First-principles data

Compound	System	Functional	Remark	Shortest B–Si bond length at the defect (64-site supercell, single k-point) [Å]
Si	B(Si)-Cuᵢ associate, C3v-symmetric defect, net charge 0	RPBE at r2SCAN's lattice	further local modes may be missing	2.071